{"formula": "outdiffusion of nitrogen at the Al₃Ti(110) surface with Al termination", "case": "weakest-bound of 4 N adatoms per supercell (5.7 atoms/nm²), from its preferred site 2.15 to 5 Å below the surface to its preferred subsurface site in the top 2.15 Å, others still adsorbed", "xc": "RPBE + harmonic transition-state theory on rescaled rev-vdW-DF2 geometries and vibrations", "remark": "not checked against measurements; a lower route may have been missed", "log10 of the rate constant in s⁻¹ (200 °C)": 4.1, "log10 of the rate constant in s⁻¹ (300 °C)": 5.6, "log10 of the rate constant in s⁻¹ (400 °C)": 6.7}
{"formula": "the gas-phase protolysis WCl4F2 + HF → WCl3F3 + HCl", "xc": "CCSD(T)//ωB97X-D3(BJ)", "remark": "the same calculation in ωB97M-V missed its lab check on transition metals' reaction enthalpies", "reaction enthalpy at 298 K [kJ/mol]": -26.3}
{"formula": "non-crystalline Al₂O₃ carrying 7.2 OH per nm² of surface", "case": "O atom (bonded to C, and to Al of the surface; accepting an H bond from O) of intact adsorbed 2,2,6,6-tetramethyl-3,5-heptanedione (enol), surface coverage 0.45 nm⁻²", "xc": "r2SCAN ΔSCF on r2SCAN+rVV10 geometries", "remark": "not checked against measurements; one small patch, and a learned potential made the glass; the surface is metastable, as it has a lower form", "core-level O 1s binding-energy shift (relative to O bonded to C in gaseous Hthd) [eV]": 0.60, "initial-state part of the O 1s shift (relative to O bonded to C in gaseous Hthd) [eV]": 1.29, "final-state (screening) part of the O 1s shift (relative to O bonded to C in gaseous Hthd) [eV]": -0.69}
{"formula": "CdS (cadmium sulphide)", "sg": "No. 186", "case": "wurtzite, (0001)[21̄1̄0] shear, all other stress components relaxed", "xc": "RPBE", "true shear stress (at 1.4% shear strain) [GPa]": 0.21, "true shear stress (at 3.5% shear strain) [GPa]": 0.53, "true shear stress (at 7% shear strain) [GPa]": 1.04, "true shear stress (at 10.5% shear strain) [GPa]": 1.52, "true shear stress (at 14% shear strain) [GPa]": 1.97, "true shear stress (at 17.5% shear strain) [GPa]": 2.36}
{"formula": "breaking of the Si–N bond by two molecules of aqueous HF in a Si(NHSiH₃)F₂-NHSiH₃ cluster representing silicon nitride", "case": "extra explicit H2O: 3, etchant: 1 mol/L, preassociated, mechanism: associative", "xc": "B3LYP-D4/C-PCM", "remark": "this method missed its lab check; ωB97M-V's Si-N barriers are far below those from measured etch rates", "Gibbs energy rise at 25 °C (between the two points that set ωB97M-V's barrier) [kJ/mol]": 47.8}
{"formula": "As in place of one Ru atom in the top plane of the Ru(10-11) surface", "xc": "BEEF-vdW on rescaled rev-vdW-DF2 geometries", "remark": "the same calculation in rev-vdW-DF2 missed its lab check on pure metals", "substitution energy (As taken from gaseous AsH3 minus 3/2 H2, Ru returned to solid Ru) [eV]": -2.40, "segregation energy (from the like site 4.4 Å deep, negative if this site is favored) [eV]": -2.42}
{"formula": "ZnSe (zinc selenide)", "sg": "No. 216", "case": "Fe_Zn at the perfect screw dislocation, b = 1/2⟨110⟩, u = ⟨110⟩, minimum-energy core found, linear defect density of one per 16.0 Å", "xc": "HSE06 on r2SCAN geometries", "remark": "the same calculation in r2SCAN missed its lab check in Si", "binding energy to the dislocation (positive if they attract, charge 0) [eV]": 0.20, "binding energy to the dislocation (positive if they attract, charge +1) [eV]": 0.31}
{"formula": "adsorbate-free Ag(111) surface", "case": "ordered monolayer of the thiol C11H22S (R-SH → RS* + ½ H2, R = undec-10-enyl), 4.63 molecules/nm², 1 per cell", "xc": "r2SCAN+rVV10 on rev-vdW-DF2 geometries", "remark": "not checked against measurements", "work function of the uncoated surface [eV]": 4.53}
{"formula": "elementary step SiBr₃N(CH₃)₂* + * → SiBr₂N(CH₃)₂* + Br* on Mo₅Si₃(110) with Si termination", "xc": "RPBE//rev-vdW-DF2", "remark": "the reactant is unbound in this method, so this means little", "activation barrier from the adsorbed reactant [eV]": 0.61}
{"formula": "Pd₂Si (palladium silicide)", "sg": "No. 189", "case": "interstitial Cu (Cuᵢ) diffusion", "xc": "PBEsol on r2SCAN geometries", "remark": "not checked against measurements; the whole cell distorts, so it may depend on the cell's size; a lower path may be missing", "migration barrier (within the (001) plane) [eV]": 2.08, "migration barrier (in all three dimensions) [eV]": 3.16, "solution energy at the highest saddle (against bulk Cu) [eV]": 2.53}
{"formula": "metathesis reaction MoI₄ + BCl₃ → MoClI₃ + BCl₂I in the gas phase", "xc": "ωB97X-D3(BJ)", "Mo-Cl distance (new bond in the first product) [Å]": 2.22, "Mo-Cl Mayer bond order (new bond in the first product)": 1.13, "Hirshfeld charge on the Mo in the first product [e]": 0.41, "B-I distance (new bond in the second product) [Å]": 2.11, "B-I Mayer bond order (new bond in the second product)": 1.32, "Hirshfeld charge on the B in the second product [e]": 0.11}
{"formula": "Si(001)-(2×1)-H surface with the in-plane lattice strained +1.5% from its unstrained value", "case": "neutral N atom on Si's site, slab model with a 2.44 nm² lateral cell", "xc": "RPBE//r2SCAN+rVV10", "remark": "r2SCAN+rVV10 missed its lab check", "segregation energy from the ninth atomic layer to the top atomic layer, with that site's H gone to the gas as ½ H2 (negative if favourable) [eV]": -1.45}
{"formula": "polar orthorhombic (Pca21) ZrO2 with Ca on 6.25% of the cation sites and Mo on 6.25% of the cation sites", "case": "stress-free, one quasi-random Zr28Ca2Mo2O64 cell", "xc": "r2SCAN+rVV10", "volume per cation site [Å³]": 34.04, "mean polar displacement of the anions from their fluorite sites [Å]": 0.276}
{"formula": "Mo₂C (dimolybdenum carbide)", "sg": "No. 60", "case": "ζ-Fe₂N type, a < c < b, tensile σ along [010] only, all other stress components zero", "xc": "r2SCAN meta-GGA", "remark": "not checked against measurements; approximate; only a few wavevectors were tested", "true stress at the first instability (by a soft phonon) [GPa]": 31.7, "engineering tensile strain at the first instability [%]": 11.8}
{"formula": "amorphous As2Se3", "case": "reaction Se-Se + HF → Se-F + H-Se of one molecule with one Se-Se bond, at one 2.35 Å bond picked for a low transition state, for a low product and as typical, with the attacked Se bonded to 1 Se and 1 As, and the leaving Se to 1 Se and 1 As at an angle of 101° to the bond", "xc": "r2SCAN+rVV10", "remark": "not checked against measurements; a learned potential made the glass", "energy of the molecule beside the bond before it reacts (relative to the free gas and the empty glass) [eV]": -0.31}
{"formula": "amorphous 1:1:4 indium-gallium-zinc oxide", "case": "Zn atom (neighbours O at 2.00, 2.02 and 2.03 Å; H at 1.64 Å; nearest metal Zn at 2.86 Å; 1.64 Å from the defect) at interstitial H (charge -1; as H on metal; nearest metals Zn at 1.6 Å, Zn at 1.8 Å, Zn at 2.7 Å, Zn at 3.0 Å and Ga at 3.1 Å)", "xc": "r2SCAN meta-GGA", "remark": "not checked against measurements; a learned potential made the glass; usually not the lowest form at this charge; without the cell's charged background, about 0.2 eV higher per unit of positive charge; with the core hole its sign may differ", "initial-state Zn 1s binding-energy shift (relative to its element's mean in the defect-free film) [eV]": 0.22, "initial-state Zn 1s binding-energy shift (relative to the same atom without the defect) [eV]": 0.31}
{"formula": "amorphous ternary oxide containing indium and gallium in a mole ratio of 1 to 2", "case": "O atom (bonded to 2 Ga; 3.37 Å from the defect) at interstitial H (charge -1; as H on metal; nearest metals Ga at 1.8 Å, In at 2.1 Å, In at 2.4 Å, In at 3.3 Å and Ga at 3.5 Å)", "xc": "HSE06 on r2SCAN geometries", "remark": "such values missed their lab check; a learned potential made the glass; usually not the lowest form at this charge; includes a lasting rearrangement of the glass; the sign means little, as η is near 1", "quadrupole coupling C_Q of ¹⁷O [MHz]": 5.07}
{"formula": "V_O–H complex near the m-HfO₂(001)/a-SiO₂ interface", "case": "defect depth 0.2 Å from interface 1, host m-HfO₂", "xc": "r2SCAN meta-GGA", "remark": "one site in one model; a metastable level in HSE06; the passivant doesn't stay bonded at the defect; the defect moves or rebonds away from this site; includes a wider rearrangement of the stack; its depth differs with its charge; the same calculation in HSE06 missed its lab check", "transition level above valence band of monoclinic HfO2 (+2/+1) [eV]": 1.55}
{"formula": "wurtzite ZnS with Mg on 16.7% of the cation sites", "case": "stress-free, one quasi-random Zn40Mg8S48 cell", "xc": "r2SCAN+rVV10", "mean Born effective charge of Zn (perpendicular to c) [e]": 1.92, "mean Born effective charge of Zn (along c) [e]": 2.01, "mean Born effective charge of Mg (perpendicular to c) [e]": 1.94, "mean Born effective charge of Mg (along c) [e]": 2.03, "mean Born effective charge of S (perpendicular to c) [e]": -1.92, "mean Born effective charge of S (along c) [e]": -2.01}
{"formula": "transition state of the gas-phase abstraction Rh(EtCp)(cod) + H → Rh(cyclo[CH2CH2CHCHCH2CHCHCH])(EtCp) + H2", "case": "doublet path; cod: 1,5-cyclooctadiene", "xc": "ωB97X-D3(BJ)", "C-H distance (breaking bond) [Å]": 1.28, "C-H Mayer bond order (breaking bond)": 0.56, "H-H distance (forming bond) [Å]": 1.02, "H-H Mayer bond order (forming bond)": 0.41}
{"formula": "GaAs (gallium arsenide)", "case": "substitutional Si impurity at the Ga site paired with a substitutional Si impurity at the As site, charge 0, atom: Si with 1 Si at 2.34 Å and 3 As at 2.40 to 2.41 Å, part of the defect", "xc": "PBEsol ΔSCF on r2SCAN geometries", "remark": "such values missed their lab check; one k-point can split like atoms by about 0.3 eV; the frozen core may make Si's shifts 10 to 20% too large; less sure, as charge may have moved towards the hole", "core-level Si 2p binding-energy shift (relative to Si on Ga's site at charge +1) [eV]": -0.60}
{"formula": "wurtzite GaN", "sg": "P63mc", "case": "Mn on Ga's site next to a vacancy of N, in its lowest form at each charge", "xc": "HSE06 hybrid DFT", "remark": "a charge isn't stable at this strain; not checked against measurements", "change in formation energy at a hydrostatic volume change of +1.5% (charge -1, Fermi level at the valence band top) [meV]": 16, "change in formation energy at +2% biaxial strain in the (001) plane (charge -1, Fermi level at the valence band top) [meV]": -97}
{"formula": "4H-silicon carbide", "sg": "No. 186", "case": "substitutional Be impurity at the C site, 4H polytype, charge -1, spin 1/2, on the quasi-cubic site of C, about Cs symmetry, nucleus: Be with 4 Si at 1.97 to 2.02 Å, part of the defect and with the most spin", "xc": "DD-PBE0 on HSE06 geometries", "isotropic ⁹Be hyperfine coupling a [MHz]": -5.93, "axial ⁹Be hyperfine coupling b (A∥ = a + 2b) [MHz]": -5.41, "quadrupole coupling eQVzz/h of ⁹Be [MHz]": 1.30, "net spin on the atom (in its Voronoi cell) [electrons]": 0.307}
{"formula": "MoN (molybdenum mononitride)", "sg": "No. 62", "case": "interstitial F (Fᵢ) diffusion, along the fastest direction [010], p(F₂) = 1 bar, assuming a dilute solution and no compound formation", "xc": "RPBE + harmonic transition-state theory on rescaled r2SCAN geometries and vibrations", "remark": "not checked against measurements; the defect's cell may have distorted, which slightly raises its energy; the small cell strains the saddle, raising its energy", "log10 of the permeability in atoms/(m s) (100 °C)": -33.4, "log10 of the permeability in atoms/(m s) (400 °C)": -10.7, "log10 of the permeability in atoms/(m s) (800 °C)": -0.2}